tetragonal InLiGeO4 (space group P4122) by r²SCAN+rVV10 → mass density 5.71 g/cm³, signed distance to the hull of all other phases (positive above) 41 meV/atom, cohesive energy (E_coh) 4.81 eV/atom
monoclinic TlSi2P2 (space group C2/m) by r²SCAN+rVV10 → mass density 4.86 g/cm³, signed distance to the hull of all other phases (positive above) 18 meV/atom, cohesive energy (E_coh) 3.94 eV/atom
Zr2Ni (space group I4/mmm) by r2SCAN meta-GGA → mass density 7.22 g/cm³, signed distance to the hull of all other phases (positive above) 70 meV/atom, cohesive energy (E_coh) 5.58 eV/atom, total density of states (TDOS) at EF 0.83 per eV per atom [experiment: Zr2Ni (I4/mcm): density 7.234 g/cm³ (single crystal, 293 K)]
monoclinic V3Rh2AlO12 (space group C2/m) by r2SCAN meta-GGA → mass density 4.61 g/cm³, cohesive energy (E_coh) 5.66 eV/atom
Cd2PI (space group I-42d) by r²SCAN+rVV10 → mass density 5.03 g/cm³, signed distance to the hull of all other phases (positive above) 9 meV/atom, cohesive energy (E_coh) 2.26 eV/atom
antifluorite Na2O by r2SCAN meta-GGA → mass density 2.48 g/cm³, signed distance to the hull of all other phases (positive above) -383 meV/atom, cohesive energy (E_coh) 3.02 eV/atom [experiment: density 2.36 g/cm³, cohesive energy 210 kcal/mol (298 K)]
orthorhombic Ag2SeO4 (space group Fddd) by r2SCAN meta-GGA → mass density 5.77 g/cm³, signed distance to the hull of all other phases (positive above) -52 meV/atom, cohesive energy (E_coh) 3.32 eV/atom
hexagonal InPdLa (space group P-62m) by r2SCAN meta-GGA → mass density 8.23 g/cm³, signed distance to the hull of all other phases (positive above) -45 meV/atom, cohesive energy (E_coh) 4.36 eV/atom, total density of states (TDOS) at EF 0.92 per eV per atom
hexagonal Sn5Ir6B2 (space group P-62m) by DFT-LDA → mass density 14.09 g/cm³, total density of states (TDOS) at EF 0.21 per eV per atom
tetragonal Bi2Ca4Se (space group I-42d) by r²SCAN+rVV10 → mass density 5.26 g/cm³, signed distance to the hull of all other phases (positive above) 38 meV/atom, cohesive energy (E_coh) 3.76 eV/atom
orthorhombic Pd3RhY2Sr2 (space group Pmm2) by r2SCAN meta-GGA → mass density 6.58 g/cm³, signed distance to the hull of all other phases (positive above) 36 meV/atom, cohesive energy (E_coh) 4.41 eV/atom, total density of states (TDOS) at EF 0.39 per eV per atom
orthorhombic AuPd3H2 (space group Cmmm) by r²SCAN+rVV10 → mass density 12.88 g/cm³, signed distance to the hull of all other phases (positive above) 39 meV/atom, cohesive energy (E_coh) 3.71 eV/atom, total density of states (TDOS) at EF 0.27 per eV per atom
orthorhombic CoYSi (space group Pnma) by r²SCAN+rVV10 → mass density 5.86 g/cm³, signed distance to the hull of all other phases (positive above) 39 meV/atom, cohesive energy (E_coh) 5.39 eV/atom, total density of states (TDOS) at EF 0.69 per eV per atom
tetragonal Na5K2O2Cl3 (space group I4/mmm) by r2SCAN meta-GGA → mass density 2.19 g/cm³, signed distance to the hull of all other phases (positive above) 33 meV/atom, cohesive energy (E_coh) 3.13 eV/atom
monoclinic InBi2S4Cl (space group C2/m) by vdW-DF3-opt2 → mass density 6.23 g/cm³, signed distance to the hull of all other phases (positive above) -22 meV/atom
rhombohedral Au4ThCs (space group R3m) by r2SCAN meta-GGA → mass density 10.40 g/cm³, signed distance to the hull of all other phases (positive above) 55 meV/atom, cohesive energy (E_coh) 3.92 eV/atom, total density of states (TDOS) at EF 0.56 per eV per atom
tetragonal SnZnSrS4 (space group I-4) by r2SCAN meta-GGA → mass density 3.70 g/cm³, signed distance to the hull of all other phases (positive above) 40 meV/atom, cohesive energy (E_coh) 3.79 eV/atom [experiment: SnZnSrS4 (orthorhombic, Fdd2): density 3.854 g/cm³ (calculated from X-ray cell)]
monoclinic W2ZnS7 (space group C2) by r²SCAN+D4 → mass density 4.35 g/cm³, signed distance to the hull of all other phases (positive above) 287 meV/atom
orthorhombic Cs4Sb2O5 (space group Amm2) by r2SCAN meta-GGA → mass density 4.57 g/cm³, signed distance to the hull of all other phases (positive above) 51 meV/atom, cohesive energy (E_coh) 3.60 eV/atom
BaAlSi (space group P63/mmc) by DFT (PBE) → mass density 3.84 g/cm³, signed distance to the hull of all other phases (positive above) -33 meV/atom, cohesive energy (E_coh) 3.69 eV/atom, total density of states (TDOS) at EF 0.52 per eV per atom
orthorhombic GaTh (space group Pnma) by DFT (PBE) → mass density 9.70 g/cm³, signed distance to the hull of all other phases (positive above) 3 meV/atom, cohesive energy (E_coh) 4.98 eV/atom, total density of states (TDOS) at EF 0.95 per eV per atom
hexagonal FeCrP2 (space group P63/mmc) by r2SCAN meta-GGA → mass density 5.75 g/cm³, signed distance to the hull of all other phases (positive above) 155 meV/atom, cohesive energy (E_coh) 4.09 eV/atom, total density of states (TDOS) at EF 0.42 per eV per atom
monoclinic YCI (space group C2/m) by r²SCAN+rVV10 → mass density 5.14 g/cm³, signed distance to the hull of all other phases (positive above) -20 meV/atom, cohesive energy (E_coh) 5.56 eV/atom, total density of states (TDOS) at EF 0.33 per eV per atom
Gd2O2Se3 (space group Fmm2) by r2SCAN meta-GGA → mass density 6.56 g/cm³, signed distance to the hull of all other phases (positive above) 105 meV/atom, cohesive energy (E_coh) 5.33 eV/atom